DFT results

Compound; Symmetry; Functional; Result
Ga2Tl2Sr; I4/mmm; r²SCAN; "frequency of the highest optical mode at q = 0 neglecting LO–TO splitting 223 1/cm; lowest optical phonon frequency 45 1/cm; in-phase vibration frequency of Sr and its periodic replicas 68 1/cm"
NiTa2H; Cc; r²SCAN; "frequency of the highest optical mode at q = 0 neglecting LO–TO splitting 1325 1/cm; lowest optical phonon frequency 64 1/cm; in-phase vibration frequency of H and its periodic replicas 1213 1/cm"
antimony oxybromide (SbOBr); Pbcm; r²SCAN+rVV10; "frequency of the highest optical mode at q = 0 neglecting LO–TO splitting 685 1/cm; position of the strongest Raman peak between 120 and 400 cm⁻¹ 185 1/cm; dS/dΩ of the strongest Raman line within 120–400 cm⁻¹ 2194.6 10⁻⁹ per cm and steradian; total Raman dS/dΩ (non-LO modes, 120–400 cm⁻¹) 2371.0 10⁻⁹ per cm and steradian; peak area of the strongest Raman mode in the 120–400 cm⁻¹ region normalized to the area of the entire spectrum 41 %"
Li2Ca2C3O9; C2; r²SCAN; "frequency of the highest optical mode at q = 0 neglecting LO–TO splitting 1479 1/cm; wavenumber of the most intense infrared absorption band 1403 1/cm; relative contribution of the strongest band to the total infrared intensity 21 %; maximum IR mode intensity 2327 km/mol per formula unit; ΣI_IR/V (all modes) 61.86 km/mol per Å³"
epsilon-dititanium nitride; P42/mnm; r²SCAN; "frequency of the highest optical mode at q = 0 neglecting LO–TO splitting 643 1/cm; lowest optical phonon frequency 81 1/cm; rms vibrational wavenumber 393 1/cm"
Sn2RbCl5; I4/mcm; r²SCAN+rVV10; "frequency of the highest optical mode at q = 0 neglecting LO–TO splitting 256 1/cm; position of the strongest Raman peak between 120 and 400 cm⁻¹ 226 1/cm; dS/dΩ of the strongest Raman line within 120–400 cm⁻¹ 503.4 10⁻⁹ per cm and steradian; total Raman dS/dΩ (non-LO modes, 120–400 cm⁻¹) 646.4 10⁻⁹ per cm and steradian; peak area of the strongest Raman mode in the 120–400 cm⁻¹ region normalized to the area of the entire spectrum 35 %"
TiThGeO6; Cm; r²SCAN+rVV10; "frequency of the highest optical mode at q = 0 neglecting LO–TO splitting 777 1/cm; position of the strongest Raman peak between 120 and 400 cm⁻¹ 178 1/cm; dS/dΩ of the strongest Raman line within 120–400 cm⁻¹ 143.8 10⁻⁹ per cm and steradian; total Raman dS/dΩ (non-LO modes, 120–400 cm⁻¹) 474.7 10⁻⁹ per cm and steradian; peak area of the strongest Raman mode in the 120–400 cm⁻¹ region normalized to the area of the entire spectrum 15 %"
AgYO2; R-3m; r²SCAN; "frequency of the highest optical mode at q = 0 neglecting LO–TO splitting 609 1/cm; position of the strongest Raman peak between 120 and 400 cm⁻¹ 372 1/cm; dS/dΩ of the strongest Raman line within 120–400 cm⁻¹ 137.5 10⁻⁹ per cm and steradian; total Raman dS/dΩ (non-LO modes, 120–400 cm⁻¹) 137.5 10⁻⁹ per cm and steradian; peak area of the strongest Raman mode in the 120–400 cm⁻¹ region normalized to the area of the entire spectrum 74 %"